Computed values

r²SCAN ΔSCF on r²SCAN+rVV10 geometries gives an O atom (in C7H9O3Ru; bonded to O and C; one of 2 alike) of the adsorbed product of the step O-Ru(EtCp)* + O3 → O-Ru(EtCpO3)* (earlier: Ru(EtCp)(dmpd) binds at O-H and loses dmpd as Hdmpd; dmpd = 2,4-dimethylpentadienyl) on α-cristobalite SiO2(101) with 4.9 Q³ silanols/nm² (θ = 0.61 nm⁻²) (remark: its lab check passed, but had no case like this; the product may have lower forms; less sure, as electrons probably drifted into a level that the hole pulls down) a core-level O 1s binding energy (from the vacuum level of the adsorbate-free surface, calibrated to one measured line) of 539.06 eV, a core-level O 1s binding-energy shift (relative to the substrate's own line) of 1.08 eV and a final-state (screening) part of the O 1s shift (relative to the substrate's own line) of -0.61 eV. r²SCAN ΔSCF on r²SCAN+rVV10 geometries gives a surface O atom (bonded to 2 Hf, and to O of the adsorbate; 0.3 Å below the adsorbate-free surface's top heavy atom) beside adsorbed atomic O on bare monoclinic HfO2(001) (coverage 0.95 per nm²) (remark: its lab check passed, but had no case like this; the surface is metastable, as it has a lower form; less sure, as electrons probably drifted into a level that the hole pulls down) a core-level O 1s binding energy (from the vacuum level of the adsorbate-free surface, calibrated to one measured line) of 537.84 eV, a core-level O 1s binding-energy shift (relative to the substrate's own line) of 1.79 eV and a final-state (screening) part of the O 1s shift (relative to the substrate's own line) of 0.26 eV.